HfZr2C3 in P-3m1 was studied in r2SCAN+rVV10, where its shear modulus equals 181 GPa and its Young's modulus equals 434 GPa.

Within r2SCAN+rVV10, Bi3GaS6 in Cmc21 is found to have a shear modulus of 20 GPa and a Young's modulus of 54 GPa.

Sc₃PS₂ in Immm was studied in r²SCAN, where its shear modulus equals 67 GPa and its Young's modulus equals 164 GPa.

Within r²SCAN, GaFe₃Si₂ in P2₁2₁2₁ is found to have a shear modulus of 106 GPa and a Young's modulus of 263 GPa.

Within r²SCAN, AgCu₈ in I4/mmm is found to have a shear modulus of 50 GPa and a Young's modulus of 135 GPa.

Within r²SCAN, Sr3Cu2Ge3 in Cmcm is found to have a shear modulus of 29 GPa and a Young's modulus of 73 GPa.

Co₃FeMn₄ in Immm was studied in r²SCAN, where its shear modulus equals 94 GPa and its Young's modulus equals 232 GPa.

Within r2SCAN+rVV10, CdRu₂Lu₃ in P4/mmm is found to have a shear modulus of 48 GPa and a Young's modulus of 124 GPa.

Within r²SCAN, NbZrO₄F in P222₁ is found to have a shear modulus of 68 GPa and a Young's modulus of 178 GPa.

Within r2SCAN+rVV10, Mg₃Li₂Cl₈ in C2/m is found to have a shear modulus of 14 GPa and a Young's modulus of 37 GPa.

Within r2SCAN+rVV10, SnCu₄P₁₀ in R3m is found to have a shear modulus of 60 GPa and a Young's modulus of 140 GPa.

Within r2SCAN+rVV10, Bi₂WO₁₀Te₂ in C2/c is found to have a shear modulus of 30 GPa and a Young's modulus of 79 GPa.

Within r²SCAN, GaY in Pm3̄m is found to have a shear modulus of 35 GPa and a Young's modulus of 90 GPa.

Zn₂SrO₃ in Pnma was studied in r²SCAN, where its shear modulus equals 40 GPa and its Young's modulus equals 107 GPa.

Pd3Te in I-4 was studied in r²SCAN, where its shear modulus equals 12 GPa and its Young's modulus equals 34 GPa.

Within r²SCAN, TiAs4O12 in Pbcn is found to have a shear modulus of 12 GPa and a Young's modulus of 30 GPa.

Within r²SCAN, CrB-type IrTh is found to have a shear modulus of 22 GPa and a Young's modulus of 64 GPa.

Within r²SCAN, Ni₄Co₄Fe in I4/mmm is found to have a shear modulus of 105 GPa and a Young's modulus of 270 GPa.

Ni₄ThB in P6/mmm was studied in r²SCAN, where its shear modulus equals 79 GPa and its Young's modulus equals 207 GPa.

Within r²SCAN, Er2CBi in P63/mmc is found to have a shear modulus of 49 GPa and a Young's modulus of 123 GPa.

Ba2ThO4 in Pbam was studied in r²SCAN, where its shear modulus equals 39 GPa and its Young's modulus equals 102 GPa.

Within r²SCAN, CdAg₂SiS₄ in Pmn2₁ is found to have a shear modulus of 16 GPa and a Young's modulus of 45 GPa.

Within r2SCAN+U, Fe₃Mn₂Li₅O₁₀ in C2/c is found to have a shear modulus of 83 GPa and a Young's modulus of 208 GPa.

Sc₅SeS₄ in R3̄m was studied in r2SCAN+rVV10, where its shear modulus equals 56 GPa and its Young's modulus equals 143 GPa.